Calculated properties

Crystal & Symmetry & Case & Method & Remark & Result \\
\hline
ordered Mg$_{0.5}$Zn$_{0.5}$O & Pmc2$_{1}$, No. 26 & Sn incorporated on the Mg sublattice, ordered structure, atoms exchanged with the bulk elements & r²SCAN with HSE06 band edges & an unsure finite-size correction; not checked against measurements & formation energy with the Fermi level at midgap 2.59 eV; stable charge state q at midgap E$_{F}$ 2 e \\
gallium zinc oxide (amorphous, 1 Ga per 1 Zn) & - & O atom (bonded to 2 Ga and 1 Zn; 2.86 Å from the defect) at an O vacancy holding one H (charge -1; as H on metal; the missing O was bonded to 2 Ga and 1 Zn; nearest metals Ga at 1.2 Å, Ga at 1.8 Å, Zn at 2.1 Å, Ga at 3.4 Å and Ga at 3.7 Å) & DFT (r2SCAN) & not checked against measurements; a learned potential made the glass; metals trap two of the electrons; without the cell's charged background, about 0.2 eV higher per unit of positive charge; with the core hole its sign may differ & initial-state chemical shift of the O 1s binding energy from its mean in the defect-free film 0.07 eV; initial-state oxygen 1s core-electron binding energy minus that of the same atom without the defect -0.12 eV \\
indium zinc oxide (amorphous, 2 In per 1 Zn) & - & O atom (of a hydroxyl; neighbours Zn at 2.11 Å (which has 4 O), In at 2.35 Å (6 O), In at 2.44 Å (6 O); H at 0.972 Å; 0.97 Å from the defect) at interstitial H (charge +1; as a hydroxyl; nearest metals Zn at 2.4 Å, In at 2.8 Å, In at 2.8 Å, In at 2.9 Å and In at 3.2 Å), broadening = 1 eV, energy calibrated to expt. ZnO peak & r²SCAN with half a core hole & not checked against measurements; a learned potential made the glass & oxygen K-edge photoabsorption cross section at peak 1 of 2 1.28 Mb; σ$_{peak}$ (O K-edge, 2nd of 2 peaks) 0.97 Mb \\
interstitial H near the interface of pseudomorphic Al0.25Ga0.75As on GaAs(001) & - & 5.7 Å into the GaAs from interface 1, bonded to 1 As + 1 Ga at charge +1, bonded to 1 Ga at charge -1 & DFT (r2SCAN) & one site in one model; a metastable level in HSE06; its depth differs with its charge; the same calculation in HSE06 missed its lab check & E$_{t}$ − E$_{v}$ (0/-1), GaAs 0.22 eV \\
ferroelectric Pca2_1 Hf$_{0.5}$Zr$_{0.5}$O$_{2}$(001) film sandwiched between Mo(110) electrodes under short-circuit conditions & - & 8 cation planes thick, ordered alloy, bcc Mo strained to fit the film, abrupt single-domain model, polarization relative to cubic fluorite, W replacing the metal in the top electrode's first plane & PBEsol with a finer k-mesh on r²SCAN+rVV10 geometries & not checked against measurements & E$_{up}$ − E$_{down}$ per unit area -0.20 J/m² \\
ZrCl4 adsorbed on α-cristobalite SiO2(101) with 4.9 Si-H per nm² & - & coverage 0.61 per nm², intact & ωB97M-V//r²SCAN+rVV10 & not checked against measurements & binding energy to the surface (negative if bound) -0.48 eV \\
gaseous SiFCl2Br & - & name: bromodichlorofluorosilane & G0W0@ωB97X-D3(BJ)//ωB97X-D3(BJ) & - & ionisation energy of occupied level 1, counted from the highest, degenerate levels grouped 11.7 eV; ionisation energy of occupied level 2, counted from the highest, degenerate levels grouped 12.6 eV; ionisation energy of occupied level 3, counted from the highest, degenerate levels grouped 13.0 eV; ionisation energy of occupied level 4, counted from the highest, degenerate levels grouped 13.5 eV; ionisation energy of occupied level 5, counted from the highest, degenerate levels grouped 14.4 eV; ionisation energy of occupied level 6, counted from the highest, degenerate levels grouped 14.8 eV \\
monolayer GeSe in the SnS structure & - & at +2% strain along the armchair axis with the other axis held, in a form that is relaxed from a start with the two planes slid opposite ways, and the metals close together between the chalcogens, on the polar form's lattice & DFT-LDA & not checked against measurements & relative energy (polar phase set to zero) 103.59 meV per 4-atom cell \\
low-density amorphous InGaZnO$_{4}$ (5.53 g/cm³) & - & O atom (neighbours Ga at 1.83 Å (which has 4 O), Zn at 2.05 Å (4 O), In at 2.31 Å (4 O), In at 2.60 Å (6 O); 3.31 Å from the defect) at an O vacancy holding one H (charge 0; as H on metal; the missing O was bonded to 2 In and 1 Ga; nearest metals In at 1.7 Å, In at 2.1 Å, Ga at 2.9 Å, Zn at 3.0 Å and Ga at 3.1 Å) & DFT (r2SCAN) & not checked against measurements; a learned potential made the glass; it may ionize in a larger cell; this form is never the stable one in HSE06 & isotropic hyperfine interaction constant of the ¹⁷O nucleus -55.2 MHz; ¹⁷O hyperfine principal value (smallest in magnitude) -47.1 MHz; ¹⁷O hyperfine coupling A$_{yy}$ (intermediate-magnitude principal value) -47.3 MHz; oxygen-17 principal hyperfine parameter A of largest magnitude -71.3 MHz \\
a bilayer of ZrSSe (S-Zr-Se from the bottom) on GaSe midway between AbbA BaC and AbbA CbA stacking & - & sites lettered from the bottom, anions in capitals, strained to a common lattice & rev-vdW-DF2 & not checked against measurements; sensitive to the choice of valence shells & stacking energy relative to AbbA BaC 5.58 meV per unit cell; vertical distance between the nearest atomic planes of adjacent layers 3.193 angstrom \\
bare Al(111) surface & - & surface Al atom (bonded to 6 Al, and to Pt of the adsorbate; 0.7 Å above the adsorbate-free surface's top heavy atom) beside the adsorbed product of the step Pt(MeCp)Me3 → Pt(MeCp)Me2* + Me*, surface coverage 0.91 nm⁻² & r²SCAN on r²SCAN+rVV10 geometries & the product may have lower forms & atoms-in-molecules (AIM) charge on Al in the ground state 0.85 e; Bader charge on Al in the core-hole state, including the charge of the hole -0.36 e \\
hydroxylated m-ZrO$_{2}$($\bar{1}$11) at a bridging OH coverage of 4.5 nm⁻² & - & surface Zr atom (bonded to 8 O; 1.9 Å below the adsorbate-free surface's top heavy atom) beside intact adsorbed Si(nPr)(OMe)3, surface coverage 0.75 nm⁻² & PBEsol ΔSCF on r²SCAN+rVV10 geometries & its lab check passed, but had no case like this; a bond of the surface opens; less sure for a transition metal in a compound & Zr 3d5/2 CLS relative to the substrate component 0.19 eV \\